crystal & case & functional & remark & result \\
\hline
thermal (non-plasma) ALD process for NiAl on Al-terminated NiAl(100) with sequential Ni(N,N'-diisopropylacetamidinate)2, Al(CH$_{3}$)$_{3}$ and H$_{2}$ exposures & doses: 10 Pa for 2 s then 100 Pa for 10 s then 100 Pa for 10 s, with 5 s purges, iPr-amd: N,N'-diisopropylacetamidinate & a mean-field microkinetic model on RPBE//rev-vdW-DF2 (worse than guessing on published processes) & this model missed its lab check; the model has no sink for the precursor's carbon, so any that stays limits growth; no growth of NiAl, with solid C favoured; that may be false, as this functional puts deposition too far uphill & net growth per cycle (GPC) of Al at 200 °C 0.00 atoms/nm²; net growth per cycle (GPC) of Ni at 200 °C 0.00 atoms/nm² \\
thermal ALD of RuAl on Al-terminated RuAl(100) from Ru(C6H6)(chd), then AlCl3, then H2 & doses: 10 Pa for 2 s then 100 Pa for 10 s then 100 Pa for 10 s, with 5 s purges, chd: 1,3-cyclohexadiene & a mean-field microkinetic model on rev-vdW-DF2 (worse than guessing on published processes) & this model missed its lab check; growth from the precursor alone may be false; the model has no sink for the precursor's carbon, so any that stays limits growth; no growth of RuAl, with solid C favoured; that may be false, as this functional puts deposition too far uphill & net growth per cycle (GPC) of Al at 200 °C 0.00 atoms/nm²; net growth per cycle (GPC) of Ru at 200 °C 0.00 atoms/nm² \\
thermal ALD of CuAl on Al/Cu-terminated η2-CuAl(001) (axes b < c < a) from [CuCl]3, then Al(CH3)3 & doses: 10 Pa for 2 s then 100 Pa for 10 s, with 5 s purges & a mean-field microkinetic model on RPBE//rev-vdW-DF2 (worse than guessing on published processes) & this model missed its lab check; growth may be false or begin too cold, as the functionals may put it too far downhill; growth from the precursor alone may be false; saturation is unsure, as dense layers rebuild the surface; self-limited growth, off the film's composition, with solid C favoured; the amount may depend on the film's assumed reach; not yet steady & net growth per cycle (GPC) of Al at 400 °C 2.4 atoms/nm²; net growth per cycle (GPC) of Cu at 400 °C 9.4 atoms/nm² \\
thermal ALD of TiAl on Al-terminated γ-TiAl(110) from Ti(C6H6)2, then Al(CH3)3 & doses: 10 Pa for 2 s then 100 Pa for 10 s, with 5 s purges & a mean-field microkinetic model on rev-vdW-DF2 (worse than guessing on published processes) & this model missed its lab check; the model has no sink for the precursor's carbon, so any that stays limits growth; saturation is unsure, as dense layers rebuild the surface; no growth of TiAl, with solid TiC favoured; that may be false, as this functional puts deposition too far uphill & net growth per cycle (GPC) of Al at 100 °C 0.00 atoms/nm²; net growth per cycle (GPC) of Ti at 100 °C 0.00 atoms/nm²; net growth per cycle (GPC) of Al at 200 °C 0.020 atoms/nm²; net growth per cycle (GPC) of Ti at 200 °C 0.00 atoms/nm² \\